LAK on r²SCAN geometries predicts that a Zn atom (bonded to 4 O; 3.96 Å from the defect) at an O vacancy holding two H (charge 0; as two H on metals; the missing O was bonded to 4 Zn; nearest metals Zn at 1.6 Å, Zn at 2.1 Å, Zn at 2.1 Å, Zn at 2.7 Å and Zn at 3.5 Å) in a-Ga-Zn-O (cation ratio Ga:Zn = 1:5) (remark: such values missed their lab check; a learned potential made the glass; includes a lasting rearrangement of the glass) has a ⁶⁷Zn quadrupole coupling C_Q (eQV_zz/h) of 24.2 MHz.
ωB97M-V/SMD//B3LYP-D4 predicts that TS-1 of Si-Si bond breaking by the OH⁻ anion in the silicon model cluster Si(SiH3)(OH)2-SiH3 in aqueous solution (4 further explicit waters, etchant at 1 mol/L, associative path; at this point: Si-O forms) has a WBI(Si–Si_leaving) of 0.92, an IAO atomic charge at the Si centre of 1.08 e, an IAO atomic charge on the departing Si atom of 0.31 e and a Wiberg bond order of the Si–O bond being formed of 0.20.
r2SCAN meta-GGA predicts that a P antisite on the Ga site in gallium monophosphide (total spin moment of 0 μB in the 0 charge state and 1 μB in the -1 charge state) (remark: other motions may carry the capture; such barriers missed their lab check, and real ones can be far lower) has a Marcus-theory energy barrier to hole capture, initial charge -1 of 1.71 eV.
PBEsol on rescaled r²SCAN geometries gives B at a vacancy trap on the Sc sublattice of ScAl intermetallic (space group Pm-3m) (B adjacent to 4 Al and 3 Sc, including the cost of creating the vacancy, alpha-rhombohedral boron as B source, elemental reservoir for the removed Sc) (remark: not checked against measurements; a site further from the vacancy may bind it more) a heat of solution without zero-point correction of 2.64 eV.
r2SCAN meta-GGA gives substitutional hafnium on an tungsten site in a-W64B20N16 (arithmetic mean over sites) (remark: a learned potential made the glass) a Bader partial charge of hafnium of 1.58 e, a Bader atomic volume of Hf of 11.8 Å3, a magnetic moment of the hafnium atom, m(Hf) of 0 Bohr magnetons and a distance between Hf and the closest atom of 2.14 angstrom.
rev-vdW-DF2 on r²SCAN+rVV10 geometries gives the reaction Zn-O + CH3OH → Zn-OCH3 + H-O of one molecule with one Zn-O bond in InGaZnO4 glass (for one 1.97 Å Zn–O bond chosen for a low-energy transition state, attacked Zn bonded to 4 O, leaving O bonded to 2 Zn and 2 In at 84°, 113° and 166° to that bond) (remark: barely checked against measurements; a learned potential made the glass; other bonds change too; probably about 0.2 eV too low, to judge by coupled cluster on molecules; the search is unsure in glasses with a metal; the highest of 2 saddles; a higher saddle may lie on the way) a saddle-point energy (isolated molecule + pristine glass taken as zero) of 1.19 eV.
r²SCAN+rVV10 predicts that the reaction Ti-O + NH3 → Ti-NH2 + H-O of one molecule with one Ti-O bond in TiSi2O6 glass (at one 1.82 Å bond picked for a low transition state, with the attacked Ti bonded to 6 O, and the leaving O to 1 Si and 1 Ti at an angle of 140° to the bond, at the transition state) (remark: a learned potential made the glass; other bonds change too; the attacked bond doesn't fully break) has an attacked-Ti Bader charge of 2.27 e, a Bader charge on the leaving O atom of -1.42 e, a partial charge (Bader) on the molecule's N of -1.40 e and a Bader effective charge of the H atom that undergoes transfer of 0.59 e.
r2SCAN meta-GGA predicts that an ordered alloy formed by replacing 1 out of every 16 Ge atoms with In in germanium (space group Fd-3m) (F-43m Ge15In simulation cell, zero net charge) has an average lattice parameter a referred to the host unit cell of 5.742 angstrom.
PBEsol on HSE06 geometries predicts that As replacing Si adjacent to vanadium replacing Si in 4H-carborundum (4H polytype, charge 0, spin 1, on the hexagonal site of Si and the quasi-cubic site of Si, about Cs symmetry, nucleus: Si with 4 C at 1.85 to 1.90 Å, 3.02 Å from the atom with the most spin, mean of 2 alike) (remark: the isotropic part lacks core polarization) has an A_iso(²⁹Si) of -23.8 MHz and an A_dip(²⁹Si) (A∥ = A_iso + 2A_dip) of -0.83 MHz.
r²SCAN+rVV10 with HSE06 band edges predicts that Sr replacing In in In3AlAs4 (indium aluminum arsenide) (space group P-43m) (chemically ordered alloy, elemental reservoirs (Δμi = 0 for all species)) (remark: not checked against measurements) has a formation energy ΔEf with the Fermi level at the center of the bandgap of 0.27 eV and a favored charge state for the Fermi level at the gap center of -1 e.
RPBE on rescaled r²SCAN geometries gives C at a vacancy trap on the N sublattice of tantalum heminitride (space group P-31m) (energetically preferred inequivalent N site, C surrounded by 6 Ta, with vacancy formation, relative to diamond and elemental N) (remark: not checked against measurements) a heat of solution without zero-point correction of 0.25 eV.
r2SCAN meta-GGA predicts that an O atom (bonded to 3 Ga; 3.08 Å from the defect) at interstitial H (charge -1; as a hydroxyl; nearest metals Ga at 2.2 Å, Ga at 2.4 Å, In at 2.7 Å, In at 3.0 Å and Ga at 3.2 Å) in a-In-Ga-O (cation ratio In:Ga = 1:5) (remark: not checked against measurements; a learned potential made the glass; metals trap two of the electrons, and in HSE06 such forms are almost never as stable as charge +1; includes a lasting rearrangement of the glass; without the cell's charged background, about 0.2 eV higher per unit of positive charge; with the core hole its sign may differ) has an O 1s BE shift (initial state only) vs. mean O BE of the defect-free film of 0.42 eV and an initial-state O 1s core-level binding energy shift relative to the same atom in the defect-free structure of -0.10 eV.
rev-vdW-DF2 on r²SCAN+rVV10 geometries gives one N2 molecule in GeS2 glass (remark: not checked against measurements; a learned potential made the glass) an E_sol (most stable site, vs. free gas, < 0 if bound, median of 5 cells) of -0.19 eV.
ωB97M-V/C-PCM//B3LYP-D4 predicts that the cleavage of the Ge-H bond of GeH(SiH3)2-H (a cluster model of SiGe) by HF with H3O⁺ in aqueous solution (3 more waters included explicitly, 1 mol dm⁻³ etchant with its components already associated, proceeds directly with no adduct) (remark: this method missed its lab check) has a free energy of the pre-reaction complex with respect to the isolated reactants at 25 °C of 48.8 kJ/mol, a transition-state Gibbs energy with respect to the separated reactants at 25 °C (Ge-F bond forming, Ge-H bond breaking, 3 hydrogen transfers) of 143.9 kJ/mol and a G(product complex) − G(separated reactants) at 25 °C of 21.8 kJ/mol.
PBEsol on r²SCAN geometries gives interstitial O (1.3 Å outside the electrode's outer plane; nearest its centre are O at 0.0 Å, W at 2.0 Å and W at 2.1 Å) in a stack of amorphous HfO2 film with W(110) top and bottom electrodes and 6.2 × 10¹⁴ cm⁻² of extra oxygen (remark: atoms' shifts narrowly missed their lab check; one small model of the interface; the stack has a lower, rebuilt form; includes a wider rearrangement of the stack) a defect-induced initial-state O 1s core-level shift for one atom 2.9 Å from the defect center of 0.01 eV, an initial-state O 1s BE shift due to the defect for the atom with the lower of 2 distinct values 3.0 Å from its center of -0.12 eV, an initial-state ΔBE(O 1s) due to the defect (single atom, higher ΔBE of 2 site types 3.0 Å from defect center) of 0.00 eV, a defect-induced initial-state O 1s core-level shift for one atom 3.1 Å from the defect center of -0.42 eV, a defect-induced initial-state W 4f core-level shift for one atom 3.2 Å from the defect center of -0.24 eV and a defect-induced initial-state O 1s core-level shift for one atom 3.5 Å from the defect center of 0.11 eV.
r²SCAN+rVV10 predicts that a Zn monomer on Ag(111) has a closest Ag separation at the energetically most favourable adsorption site of 2.61 angstrom, a perpendicular height over the clean surface's highest atom, in the most favorable site of 1.96 angstrom, a Bader charge in the ground-state adsorption site of 0.19 e, an abs(μ_spin) on the adatom (Hirshfeld, lowest site) of 0.00 Bohr magnetons and a ΔE(hcp − fcc) of 0.003 eV.